{"compound": "wolfram (W)", "space_group": "Im-3m", "system": "calcium diffusion via vacancies, replacing tungsten, with a tungsten-site vacancy as its partner", "method": "PBEsol on r2SCAN geometries", "remark": "not checked against measurements", "migration barrier (in all three dimensions) [eV]": 1.93, "top of the highest hop in which the guest moves (above the lowest guest-vacancy pair) [eV]": 0.39, "solute-vacancy binding energy (positive if they attract) [eV]": 0.49}
{"compound": "alpha-calcium difluoride", "system": "Br(i) migration, path: the lowest for long-range travel, charge +1", "method": "r²SCAN", "remark": "not checked against measurements", "migration barrier [eV]": 1.08, "migration volume (positive if pressure raises the barrier) [Å³]": -4.1, "slope of the migration barrier with tensile biaxial strain in the (001) plane (minimum over orientations) [meV/%]": 29, "slope of the migration barrier with tensile biaxial strain in the (001) plane (maximum over orientations) [meV/%]": 40, "slope of the migration barrier with tensile strain under uniaxial stress along [110] (minimum over orientations) [meV/%]": -33, "slope of the migration barrier with tensile strain under uniaxial stress along [110] (maximum over orientations) [meV/%]": 54}
{"compound": "diffusion of the interstitial O along the coincidence interface of IrAl(110) with O-terminated α-quartz SiO2(0001)", "system": "near-coincidence 10:6 cell, rotated through 0°, SiO2 layer under 1.4% and -0.6% in-plane strain", "method": "GGA-PBEsol", "remark": "the same calculation in r2SCAN missed its lab check; an idealized interface; metastable, as the host can rebuild around the defect", "migration barrier (along [001]) [eV]": 1.65, "migration barrier (along [1-10]) [eV]": 1.64, "migration barrier in the easiest direction minus the bulk's [eV]": 1.35, "migration barrier in the easiest direction minus the bulk's, plus the segregation energy [eV]": -2.20}
{"compound": "zinc-blende GaAs", "space_group": "F-43m", "system": "Mn migration by the interstitial mechanism, path: the lowest for long-range travel, charge +1", "method": "r²SCAN", "migration barrier [eV]": 0.31}
{"compound": "3C-carborundum", "space_group": "F-43m", "system": "diffusion of silicon-site germanium via silicon vacancies, path: the lowest for long-range travel, charge -1", "method": "GGA-PBEsol", "remark": "a change of spin could lower the barrier; not checked against measurements", "migration barrier [eV]": 3.49}
{"compound": "hcp Co", "space_group": "P63/mmc", "system": "Pt migration by the vacancy mechanism, path: the lowest for long-range travel, on Co's site, paired with a vacancy of Co", "method": "GGA-PBEsol", "migration barrier [eV]": 1.20}
{"compound": "titanium monosilicide (TiSi)", "space_group": "Pnma", "system": "In(i) migration, cell edges ordered b < c < a", "method": "r²SCAN", "remark": "not checked against measurements", "migration barrier (along [100]) [eV]": 2.22, "migration barrier (in all three dimensions) [eV]": 2.79, "solution energy at the highest saddle (against bulk In) [eV]": 8.11, "energy of the true interstitial above the lowest form, where it takes a host atom's site [eV]": 1.84, "migration barrier as a true interstitial, never resting on a host atom's site [eV]": 0.95}
{"compound": "tantalum(III) nitride (TaN)", "space_group": "P-6m2", "system": "cadmium diffusion via vacancies, replacing tantalum, with a tantalum-site vacancy as its partner", "method": "RPBE on r2SCAN geometries", "remark": "not checked against measurements; activation energies built on it missed their lab check", "migration barrier (within the (001) plane) [eV]": 3.62, "upper bound on the migration barrier (in all three dimensions) [eV]": 4.08, "top of the highest hop in which the guest moves (above the lowest guest-vacancy pair) [eV]": 1.47}
{"compound": "Ta4N5", "space_group": "I4/m", "system": "Y(i) migration", "method": "r²SCAN", "remark": "not checked against measurements; a lower path may be missing", "migration barrier (along [001]) [eV]": 4.74, "upper bound on the migration barrier (in all three dimensions) [eV]": 4.90, "solution energy at the highest saddle (against bulk Y) [eV]": 4.83}
{"compound": "AlOs", "space_group": "Pm-3m", "system": "molybdenum diffusion via vacancies, replacing aluminum, with an aluminum-site vacancy as its partner", "method": "PBEsol on r2SCAN geometries", "remark": "not checked against measurements; activation energies built on it missed their lab check", "migration barrier (in all three dimensions) [eV]": 5.01, "top of the highest hop in which the guest moves (above the lowest guest-vacancy pair) [eV]": 5.01}
{"compound": "iridium(IV) oxide (IrO2)", "space_group": "P4_2/mnm", "system": "Au(i) migration", "method": "PBEsol on r2SCAN geometries", "remark": "not checked against measurements; a structure wasn't relaxed in its final electronic state", "migration barrier (along [001]) [eV]": 0.05, "migration barrier (in all three dimensions) [eV]": 2.02, "solution energy at the highest saddle (against bulk Au) [eV]": 7.19}
{"compound": "aluminium (Al)", "space_group": "Fm-3m", "system": "yttrium diffusion via vacancies, replacing aluminum, with an aluminum-site vacancy as its partner", "method": "RPBE on r2SCAN geometries", "remark": "not checked against measurements", "migration barrier (in all three dimensions) [eV]": 0.48, "top of the highest hop in which the guest moves (above the lowest guest-vacancy pair) [eV]": 0.35, "solute-vacancy binding energy (positive if they attract) [eV]": 0.14}
{"compound": "V2N", "space_group": "P-31m", "system": "Ge migration by the vacancy mechanism, on V's site, paired with a vacancy of V", "method": "RPBE on r2SCAN geometries", "remark": "not checked against measurements; activation energies built on it missed their lab check", "migration barrier (within the (001) plane) [eV]": 3.12, "upper bound on the migration barrier (in all three dimensions) [eV]": 3.14, "top of the highest hop in which the guest moves (above the lowest guest-vacancy pair) [eV]": 3.12}
{"compound": "Ti2AlN", "space_group": "P63/mmc", "system": "In migration by the interstitial mechanism", "method": "r²SCAN", "remark": "not checked against measurements", "migration barrier (within the (001) plane) [eV]": 0.93, "upper bound on the migration barrier (in all three dimensions) [eV]": 12.26, "solution energy at the highest saddle (against bulk In) [eV]": 3.45}
{"compound": "molybdenum monocarbide (MoC)", "space_group": "P-6m2", "system": "gold diffusion via vacancies, replacing carbon, with a carbon-site vacancy as its partner", "method": "PBEsol on r2SCAN geometries", "remark": "not checked against measurements; an upper bound; activation energies built on it missed their lab check", "migration barrier (within the (001) plane) [eV]": 3.00, "upper bound on the migration barrier (in all three dimensions) [eV]": 4.38, "top of the highest hop in which the guest moves (above the lowest guest-vacancy pair) [eV]": 1.92}
{"compound": "ZrC", "space_group": "Fm-3m", "system": "Sn migration by the vacancy mechanism, on C's site, paired with a vacancy of C", "method": "optB86b-vdW on r2SCAN geometries", "remark": "not checked against measurements; activation energies built on it missed their lab check", "migration barrier (in all three dimensions) [eV]": 3.17, "top of the highest hop in which the guest moves (above the lowest guest-vacancy pair) [eV]": 2.51}